First-principles data

glassy InGaZnO4, Ga atom (bonded to 4 O; 3.94 Å from the defect) at interstitial H (charge -1; as H on metal; nearest metals Zn at 1.7 Å, Ga at 1.9 Å, In at 3.0 Å, In at 3.3 Å and Zn at 3.4 Å)
functional: HSE06 on r²SCAN geometries
remark: such values missed their lab check; a learned potential made the glass; usually not the lowest form at this charge; the sign means little, as η is near 1
⁷¹Ga quadrupole coupling constant (C_Q): -15.0 MHz

gas-phase ion-pair formation e⁻ + CrO2HEt → CrO2Et⁺ + H⁻ + e⁻
functional: B2GP-PLYP-D3(BJ)//ωB97X-D3(BJ)
remark: not checked against measurements
reaction threshold energy from thermochemistry at 0 K: 10.69 eV

dissociative electron capture by gaseous GeClBr2 to give GeClBr⁻ and atomic bromine
functional: r²SCAN-D4//ωB97X-D3(BJ)
remark: not checked against measurements
reaction threshold energy from thermochemistry at 0 K: 0.05 eV

gas-phase dissociative electron attachment e⁻ + GeHMeCl → GeMeCl⁻ + H
functional: B2GP-PLYP-D3(BJ)//ωB97X-D3(BJ)
remark: not checked against measurements
reaction threshold energy from thermochemistry at 0 K: 0.81 eV

quartz (SiO2) [P3221, No. 154], P-on-Si substitution, total spin moment of 0 μB in the +1 charge state and 1 μB in the 0 charge state
functional: HISS
remark: one charge is never the lowest (negative U)
mass-weighted structural difference ΔQ = (Σ mi ΔR_i²)^½ between charge states +1 and 0: 4.84 amu^½ Å
largest atom displacement on changing charge state, +1/0: 0.55 angstrom

YCuPb [P63mc, No. 186], crystal structure from r2SCAN
functional: LAK
areal ballistic conductance for transport normal to the (0001) plane: 0.0654 ×10¹⁵ S/m²
areal ballistic conductance for transport normal to the (10-10) plane: 0.104 ×10¹⁵ S/m²
areal ballistic conductance for transport normal to the (11-20) plane: 0.107 ×10¹⁵ S/m²
areal ballistic conductance for transport normal to the (10-11) plane: 0.0980 ×10¹⁵ S/m²

the gas-phase ion-pair formation e⁻ + GeH3(SH) → GeH2(SH)⁺ + H⁻ + e⁻
functional: PBE0-D3(BJ)//ωB97X-D3(BJ)
remark: not checked against measurements
reaction threshold energy from thermochemistry at 0 K: 10.10 eV

a-HfO2 with a surface OH coverage of 6.7 per nm², reaction [C6H13S]* + Hf(NMe2)4 → NMe2* + [C6H13S]Hf(NMe2)3 (Hf(NMe2)4 = tetrakis(dimethylamido)hafnium) at a full inhibitor layer of hexanethiol (bound by HexSH + OH* → C6H13S* + H2O; 4.2 per nm²), A = 1.19 nm², P = 10 Pa
functional: transition-state theory on rev-vdW-DF2//r²SCAN+rVV10
remark: not checked against measurements; from a constrained structure, not a true saddle; in the adsorbed product the ligand only bridges to the surface; one patch of a glass that a learned potential made; the constraint may raise the top; the products lie above the transition state; the separated products may be too high; with estimated vibrations
lg(r_net / s⁻¹) per site, competing pathways excluded, T = 150 °C: -28.9
lg(r_net / s⁻¹) per site, competing pathways excluded, T = 250 °C: -24.9
lg(r_net / s⁻¹) per site, competing pathways excluded, T = 350 °C: -22.2

Cu_W defect in a free-standing 2H-WS2 monolayer
functional: r²SCAN+rVV10
remark: such values missed their lab check
trap level Et − Ev (1+/0): 0.22 eV
trap depth Ec − Et (1+/0): 1.75 eV
CTL (+1/0) w.r.t. vacuum: -5.73 eV
trap level Et − Ev (0/1-): 1.21 eV
trap depth Ec − Et (0/1-): 0.76 eV
CTL (0/-1) w.r.t. vacuum: -4.74 eV

Si-I, Mn interstitial, charge 0, spin 3/2, about C3v symmetry, nucleus: Si with 4 Si at 2.36 to 2.42 Å and 1 Mn at 2.70 Å, 2.7 Å from the atom with the most spin, mean of 3 alike
functional: DD-PBE0 on HSE06 geometries
integrated spin magnetization in the atom's Voronoi volume: 0.001 electrons

gas-phase dissociation InMeI → InI + CH3
functional: B2GP-PLYP-D3(BJ)//ωB97X-D3(BJ)
remark: not checked against measurements
bond dissociation energy at 0 K: 0.55 eV

CH3NH(a) → CH2NH(a) + H(a) on the Si-terminated (111) face of TiSi2, Strukturbericht C54
functional: RPBE//rev-vdW-DF2
remark: not checked against measurements
reaction energy for separately adsorbed reactants and products: 0.50 eV

gas-phase dissociation c-C5H10 → C5H9 (SMILES [CH]1CCCC1) + H, parent molecule: cyclopentane
functional: PBE0-D3(BJ)//ωB97X-D3(BJ)
remark: not checked against measurements
bond dissociation energy at 0 K: 3.89 eV

single P dopant replacing a host atom 2.3 Å under the Pd(111) surface, off-site relaxation of P
functional: r²SCAN+rVV10 on rescaled rev-vdW-DF2 geometries
remark: the same calculation in rev-vdW-DF2 missed its lab check on pure metals
formation energy of substitutional P at the Pd site relative to PH3(g) − 3/2 H2(g) and Pd(s): -1.53 eV
impurity segregation energy, E(this site) − E(same site type 4.5 Å deep): -0.33 eV

TiN(001)/a-Ta2O5/TiN(001) stack with 5.2 extra O atoms per nm², O atom (bonded to 2 Ta at 1.86 to 1.92 Å with an angle of 154°; 4.0 Å into the amorphous Ta2O5 from the electrode's outer plane) in a stack
functional: r²SCAN ΔSCF
remark: atoms' shifts narrowly missed their lab check; one small model of the interface; the oxide's binding energies are probably too high
O 1s binding energy relative to the Fermi level, calibrated to one measured line: 530.37 eV

amorphous In-Ga oxide (In:Ga = 3:1), In atom (neighbours O at 2.00, 2.01, 2.13, 2.14 and 2.55 Å; nearest metal Ga at 3.24 Å; 3.0 Å from the defect) at an O vacancy (charge +2; the missing O was bonded to 4 In; nearest metals In at 2.3 Å, In at 2.3 Å, In at 2.5 Å, In at 3.0 Å and In at 3.2 Å)
functional: r²SCAN ΔSCF
remark: not checked against measurements; a learned potential made the glass; includes a lasting rearrangement of the glass; without the cell's charged background, about 0.2 eV higher per unit of positive charge
EB(In 3d) − ⟨EB(In 3d, defect-free film)⟩: 0.34 eV

first intermediate in the aqueous cleavage of the Si-O bond of Si(OH)3-OH by HF with acetic acid, 3 further explicit waters, etchant at 1 mol/L, its parts already together, associative path; at this point: adduct
functional: ωB97M-V/SMD//B3LYP-D4
Si–O(leaving group) Wiberg bond index: 0.54
partial charge on the central Si from IAO population analysis: 1.92 e
IAO charge on the leaving O: -0.88 e
Wiberg index of the Si–F bond just formed: 0.49

isolated Rb⁰–Tc⁰ atom pair, lowest state found, referenced to the free atoms
functional: scalar-relativistic LDA
remark: not checked against measurements
V(r = 0.8 Å): 480.8 eV
V(r = 0.9 Å): 302.6 eV
V(r = 1 Å): 190.9 eV
V(r = 1.1 Å): 120.9 eV
V(r = 1.2 Å): 77.20 eV
V(r = 1.3 Å): 49.79 eV

RhAl(110)/Pca2_1-Hf0.5Zr0.5O2(001)/RhAl(110) heterostructure under short-circuit boundary conditions, 8 cation planes thick, ordered alloy, CsCl-type RhAl strained to fit the film, abrupt single-domain model, polarization counted from cubic fluorite, polarized from bottom to top, with one O moved from the film's outermost layer into the electrode at the top interface, one per 79 Å², neutral cell, planes counted from the interface that the polarization points away from
functional: r²SCAN+rVV10
remark: not checked against measurements; an electrode reconstructed; the defect is spread over several sites
DOS at the Fermi level in cation layer 1: 0.034 per eV per cation
DOS at the Fermi level in cation layer 2: 0.0016 per eV per cation
DOS at the Fermi level in cation layer 3: 0.00014 per eV per cation
DOS at the Fermi level in cation layer 4: 1.3e-05 per eV per cation
DOS at the Fermi level in cation layer 5: 3.2e-05 per eV per cation
DOS at the Fermi level in cation layer 6: 0.00043 per eV per cation

gas-phase dissociation SbHMe2⁺ → SbMe2 + H⁺
functional: ωB97M-V//ωB97X-D3(BJ)
remark: not checked against measurements
fragmentation energy at 0 K: 8.02 eV

SiMe3(NMe2) adsorbed on 4H-SiC(0001), with one H on each top Si atom, molecularly adsorbed at 1.02 per nm²
functional: r²SCAN+rVV10
shortest non-bonded adsorbate N to surface H distance: 2.72 angstrom

wurtzite-structure GaN with 33.3% of its cation sites occupied by Y, (0001)-oriented film at +2% biaxial strain, single Ga32Y16N48 special quasirandom structure, lowest unconstrained polarization-switching path found for 48 formula units
functional: r2SCAN
remark: not checked against measurements
barrier height for polarization switching: 46.8 meV per formula unit

C6H7N3O2(2−) (solvent: water), singlet; ligand, in any protonation state: L-histidinate
functional: B3LYP-D4/C-PCM with no outer waters
maximum harmonic vibrational wavenumber: 3541 cm^-1

single Ta atom adsorbed on monolayer 1T-PtSe2, incl. any reaction with the surface
functional: r²SCAN+rVV10
remark: this method missed its lab check; an atom lies within the surface; it reacts with the surface, and a lower structure may well be missing
−E_ads, relative to the free atom (positive for stable adsorption): 7.44 eV